We ran Boltzmann transport with scattering in proportion to the density of states (r²SCAN's bands fitted to HSE06's, with spin-orbit coupling) on AlGaZnSiN4 (space group No. 82) (temperature: 600, bands: hse06, doping: 21) and found that its S (p-type, 10²¹ cm⁻³, 600 K, 1/τ ∝ DOS) is 82 μV K⁻¹.
We ran HSE06 hybrid DFT on gamma-iron oxyhydroxide (space group No. 36) and found that its calculated band gap is 3.4 eV.